DFT results

[r²SCAN+rVV10 and r²SCAN] P2 Se6 Tb1 Tl1 (space group #4) (remark: signs depend on the cell's orientation): piezoelectric stress coefficient (e14) = 0.08 C/m², piezoelectric stress coefficient (e16) = -0.07 C/m², piezoelectric stress coefficient (e21) = -0.10 C/m², piezoelectric stress coefficient (e22) = -0.09 C/m², piezoelectric stress coefficient (e23) = -0.03 C/m², piezoelectric stress coefficient (e25) = 0.08 C/m²
[r²SCAN] O5 S1 Sn2 (space group #114) (remark: signs depend on the cell's orientation): piezoelectric stress coefficient (e14) = -0.15 C/m², piezoelectric stress coefficient (e36) = 0.09 C/m²